Simulation summary

When a C atom (in C4H8O; bonded to H, O and C, and to O of the surface) of reacted butanal (turned into C4H9O2 (with OH from the slab, on Si)) on α-cristobalite SiO2(101) slab with single (Q3) silanols at a coverage of 4.9 nm⁻² (coverage 0.61 per nm²) is calculated with HSE06 ΔSCF on r2SCAN+rVV10 geometries (remark: its lab check passed, but had no case like this; other products may be lower), the C 1s binding energy (referenced to the vacuum level of the adsorbate-free surface, calibrated to one measured line) is 293.72 eV.